Calculated properties

| Crystal | Method | rms atomic displacement of zinc per Cartesian direction at 298 K [Å] | rms atomic displacement of germanium per Cartesian direction at 298 K [Å] | rms atomic displacement of oxygen per Cartesian direction at 298 K [Å] |
|---|---|---|---|---|
| ZnGeO3 ilmenite | r²SCAN | 0.078 | 0.060 | 0.071 |